| crystal | space group | case | method | result | observed |
|---|---|---|---|---|---|
| Ba2Ni3N2 (barium nickel nitride) | Aea2 | nonmagnetic calculation | DFT (r2SCAN) | density ρ 5.88 g/cm3; cohesive energy per atom 4.43 eV atom⁻¹; electronic DOS g(E_F) 0.707 per eV per atom | - |
| SrPtBi2 intermetallic | P4/nmm | - | r2SCAN+rVV10 | density ρ 10.33 g/cm3; energy relative to competing phases 68 meV atom⁻¹; cohesive energy per atom 3.88 eV atom⁻¹; electronic DOS g(E_F) 0.46 per eV per atom | - |
| TeO2 | P212121 | - | r2SCAN+rVV10 | density ρ 5.83 g/cm3; energy relative to competing phases -59 meV atom⁻¹; cohesive energy per atom 3.85 eV atom⁻¹ | TeO2 (P41212): density = 5.89 g/cm³ (288 to 298 K), cohesive energy = 3.57 eV per atom (heats of formation) |
| Pt2ZnAl intermetallic | P4/mmm | - | DFT (r2SCAN) | density ρ 14.06 g/cm3; energy relative to competing phases 15 meV atom⁻¹; cohesive energy per atom 4.96 eV atom⁻¹; electronic DOS g(E_F) 0.22 per eV per atom | - |
| FeSbS | P21/c | - | r2SCAN+rVV10 | density ρ 7.12 g/cm3; energy relative to competing phases 66 meV atom⁻¹; cohesive energy per atom 3.87 eV atom⁻¹ | density = 6.72 g/cm³ (gudmundite, measured on natural mineral) |
| Pb7Zr8GeO24 | P1 | - | DFT-PBEsol | density ρ 7.69 g/cm3; energy relative to competing phases 63 meV atom⁻¹ | - |
| Sc4Al2N (scandium aluminum nitride) | I4/mmm | - | r2SCAN+rVV10 | density ρ 3.01 g/cm3; energy relative to competing phases 210 meV atom⁻¹; cohesive energy per atom 4.97 eV atom⁻¹; electronic DOS g(E_F) 0.67 per eV per atom | - |
| HgCrTeO6 | C2/c | - | r2SCAN+rVV10 | density ρ 6.96 g/cm3; energy relative to competing phases 17 meV atom⁻¹; cohesive energy per atom 4.01 eV atom⁻¹ | - |